r²SCAN predicts that monoclinic ZrTi$_{5}$N$_{6}$ (C2/m) (+2% biaxial strain in the (001) plane) has a lattice parameter along the a axis of 5.381 Å, a b-axis length of 9.325 Å, a lattice parameter c of 5.219 Å, a theoretical density of 5.598 g/cm³, a mean nearest-neighbour distance of 2.121 Å and a d$_{min}$(N–first shell) of 2.091 Å. PBEsol gives orthorhombic Nb$_{2}$V$_{2}$CN$_{3}$ (Cmmm) a lattice parameter along the a axis of 6.058 Å, a b-axis length of 8.525 Å, a lattice parameter c of 3.014 Å, a theoretical density of 7.291 g/cm³ and a mean nearest-neighbour distance of 2.100 Å. PBEsol gives trigonal CoZnO$_{2}$ (P3m1) (-2.4% biaxial strain in the (0001) plane) a lattice parameter along the a axis of 3.110 Å, a lattice parameter c of 16.07 Å, a theoretical density of 5.786 g/cm³, a mean nearest-neighbour distance of 1.935 Å, a d$_{min}$(Co–first shell) of 1.905 Å and a longest center-to-vertex distance in the Co coordination polyhedron of 1.953 Å. r²SCAN gives ZrTi3O8 (P2) a lattice parameter along the a axis of 4.669 Å, a b-axis length of 5.563 Å, a lattice parameter c of 4.978 Å, a theoretical density of 4.662 g/cm³, a mean nearest-neighbour distance of 1.890 Å and an angle between the a and c axes of the conventional cell of 91.22 deg.